Simulation summary

Ca3In2O6 in Pmc2_1, No. 26 was studied in HSE06, where its magnetization M equals 0.00 μB/atom.

Within r2SCAN, HfCu2 in Imma, No. 74 is found to have a ΔEf of -0.14 eV/atom.

Within r2SCANh, SrMg2Ga2N4 in Cm (remark: without LO-TO splitting) is found to have an ω_max(Γ) of 739 1/cm.

FeSi-type OsSi in P213 was studied in r2SCAN, where its lattice contribution to the thermal conductivity at room temperature, maximized over direction (Boltzmann equation, r2SCAN functional) equals 18.08 W/m·K and its fraction of bulk lattice thermal conductivity retained at a grain size of 50 nm at room temperature (r2SCAN) equals 46.9 %.

Within HSE06, with r2SCAN's spin-orbit correction and a shift set by hand, chalcopyrite CuAlTe2 (wavelength: 580, thickness: 600, diameter: 10, bias: 0.5, gap: HSE06, bands: semilocal, shift: -0.27) (remark: with an input set by hand) is found to have a calculated bandgap of the photodiode absorber of 1.85 eV.

Zr4N3 in C2/m, No. 12 was studied in anisotropic Eliashberg theory in r2SCAN, where its superconducting transition temperature from anisotropic Eliashberg theory with the r2SCAN functional equals 1.3 K.

Ca3Bi2O7 in Cmc21 was studied in r2SCAN, where its minimum plasma energy over polarizations equals 0.09 eV, its principal plasma energy ratio ħω_p,mid/ħω_p,max equals 0.71, its solar absorptance αs (flat surface) equals 73 %, its visible light transmission (VLT) at 10 nm film thickness equals 89 %, its −Re(ε)/Im(ε) at a wavelength of 633 nm equals 0.00 and its R at 633 nm equals 10 %.

Within r2SCAN, K2Mg3SiP4 in Ibam is found to have a ΔEf of -0.71 eV/atom.

Within r2SCANh, Bi2MgTiO6 in R3, No. 146 is found to have a high-frequency dielectric constant of 5.41, a lowest zone-centre optical mode frequency of 77 1/cm and a highest optical phonon frequency for q → 0 including the nonanalytic term of 727 1/cm.

Ga2AlAs3 in I-4m2, No. 119 was studied in r2SCAN+rVV10, where its ΔEf equals -0.49 eV/atom.

the NiRh3(30-31) surface in P6_3/mmc, No. 194 was studied in r2SCAN, where its work function Φ equals 4.90 eV.

Si2(CN2)N2 in Aea2, No. 41 was studied in BSE on r2SCAN, where its N K-edge linear dichroism equals 5.51 Mb and its E_CBM − E_peak for the first N K-edge XANES peak (BSE) equals 3.1 eV.